Calculations on the decomposition of surface-bound CH3CH2CH3 to surface-bound CH3CH2CH2 and hydrogen adatom on Cu(111) with rev-vdW-DF2 (remark: this method missed its lab check) yield a barrier height from the adsorbed reactant to the transition state of 1.49 eV and an apparent activation energy relative to the gas-phase reactant of 1.19 eV.
Calculations on acac loss from adsorbed SiI3OC(CH3)(CHC(CH3)(O)), giving acac* + SiI3*, on Co/Si-terminated CoSi(100) (acac: acetylacetonate) with r²SCAN+rVV10//rev-vdW-DF2 (remark: the same calculation in rev-vdW-DF2 missed its lab check; a lower, chelated state may have been missed; only an estimate, as no saddle converged; the slab's lower magnetic state isn't used; further bonds break past the saddle) yield a barrier height from the adsorbed reactant to the transition state of 0.72 eV.
With r²SCAN+rVV10//rev-vdW-DF2, we obtain for the decomposition of surface-bound CCHC(C)O to surface-bound CCHCC and oxygen adatom on Ru(10-11) (remark: the same calculation in rev-vdW-DF2 missed its lab check) a barrier height from the adsorbed reactant to the transition state of 1.20 eV.
Calculations on the reaction CH3O* → CH3* + O* on Ir(111) with RPBE//rev-vdW-DF2 yield a barrier height from the adsorbed reactant to the transition state of 1.41 eV.
With optB88-vdW//rev-vdW-DF2, we obtain for SiH3Cl(a) → SiH2Cl(a) + H(a) on the (110) face of CsCl-prototype RuSi terminated by both Ru and Si (remark: the same calculation in rev-vdW-DF2 missed its lab check; it probably has a faster way to split) a barrier height from the adsorbed reactant to the transition state of 0.33 eV and an apparent activation energy relative to the gas-phase reactant of -1.16 eV.
With optB88-vdW//rev-vdW-DF2, we obtain for Cl atom transfer from adsorbed AlCl3I to the Al-terminated Al3Ta(110) surface, leaving AlCl2I* (remark: the same calculation in rev-vdW-DF2 missed its lab check) a barrier height from the adsorbed reactant to the transition state of 0.72 eV.
Calculations on the reaction HfCl2* → HfCl* + Cl* on Si-terminated HfSi(210) (axes b < c < a) with RPBE//rev-vdW-DF2 yield a barrier height from the adsorbed reactant to the transition state of 1.22 eV.
With rev-vdW-DF2, we obtain for *AlF2I → *AlFI + *F on the Al/Ir-terminated IrAl(110) facet (remark: this method missed its lab check; a pose with a barely broken bond is lower) a barrier height from the adsorbed reactant to the transition state of 1.12 eV.
Calculations on CH3NCH2CHN(CH2)CH3(ads) → CH3NCH2CH(ads) + CH3NCH2(ads) on mixed-terminated (Ni/Si) NiSi(111) with optB88-vdW//rev-vdW-DF2 (remark: the same calculation in rev-vdW-DF2 missed its lab check) yield a barrier height from the adsorbed reactant to the transition state of 0.87 eV.
With optB88-vdW//rev-vdW-DF2, we obtain for the reaction Co(CH3C(O)CHC(CH2)O)(acac)* → Co(acac)* + CH3C(O)CHC(CH2)O* on Si-terminated CoSi2(111) (acac: acetylacetonate) (remark: the same calculation in rev-vdW-DF2 missed its lab check; the barrier may be too low, as DFT didn't follow the whole path; the barrier may be far too high, as the path may not begin at the reactant's lowest pose) a barrier height from the adsorbed reactant to the transition state of 0.29 eV.
With r²SCAN+rVV10//rev-vdW-DF2, we obtain for the reaction Cu(P(CH3)3)(Cp)* → Cu(P(CH3)3)* + (Cp)* on Al-terminated θ-CuAl2(001) (remark: the same calculation in rev-vdW-DF2 missed its lab check; the saddle has no imaginary mode on a rigid slab) a barrier height from the adsorbed reactant to the transition state of 0.06 eV and an apparent activation energy relative to the gas-phase reactant of -1.72 eV.
Calculations on the reaction CH2NC* → CH2* + CN* on Si-terminated MnP-type RhSi(011) (axes b < a < c) with RPBE//rev-vdW-DF2 yield a barrier height from the adsorbed reactant to the transition state of 1.31 eV.
With r²SCAN+rVV10//rev-vdW-DF2, we obtain for the decomposition step of surface-bound cyclic CH2CH2CH2CH2CH2 to cyclic CH2CH2CH2CH2CH plus adsorbed H on Mo(110) (remark: the same calculation in rev-vdW-DF2 missed its lab check) a barrier height from the adsorbed reactant to the transition state of 0.56 eV and an apparent activation energy relative to the gas-phase reactant of -0.10 eV.
With RPBE//rev-vdW-DF2, we obtain for decomposition of adsorbed Si(CH3)2 to adsorbed SiCH3 and adsorbed CH3 on the W(110) surface a barrier height from the adsorbed reactant to the transition state of 0.15 eV.
Calculations on *C2H2 → *CHC + *H on the Hf/N-terminated HfN(100) facet with rev-vdW-DF2 (remark: this method missed its lab check; the program warned about an electronic state) yield a barrier height from the adsorbed reactant to the transition state of 0.92 eV.
Calculations on decomposition of adsorbed CH3N(C)CH2CO to adsorbed CH3N(C)CH2 and adsorbed CO on the Ni(111) surface with r²SCAN+rVV10//rev-vdW-DF2 (remark: the same calculation in rev-vdW-DF2 missed its lab check) yield a barrier height from the adsorbed reactant to the transition state of 0.86 eV.